Crystal; Space group; System; Functional; Remark; Result
G-phase MnAl12; -; cobalt at the manganese position, substituted fraction x = 1/4; HSE06; -; substitution energy E_sub -1.03 eV
Rb2TeO2F4; -; (110) film, about 10 Å thick ({10-10} on the underlying hexagonal axes), with Tl for the outermost Rb; HISS; -; calculated band gap 5.20 eV
LiNbO3-type zinc metagermanate; R3c, rhombohedral; -; SevenNet-l3i5+D3(BJ) (machine-learned potential); -; mean atomic volume 9.8 A^3/atom
Sn4RuP4; P1, triclinic; -; GLLB-SC; -; calculated band gap 1.20 eV
SrTiSb2; R-3m, rhombohedral; (11-20) surface plane, 4.1 Å thick film; PBEsol; -; surface energy σ 0.61 J m⁻²
Mg19CdAu12; P312; -; OFR2; doubtful; density of states within about 0.4 eV of the Fermi energy 0.329 states/eV per atom
ZrTaSeTe3; P3m1, trigonal; neutral tellurium on the selenium site, periodic cell with 24 atoms; r2SCAN+D3(BJ)-ATM; -; density of states within about 0.4 eV of the Fermi energy 0.411 states/eV per atom
Cu2HgSiSe4; Pmn21; -; LDA; -; calculated highest occupied to lowest unoccupied eigenvalue gap 0.053 eV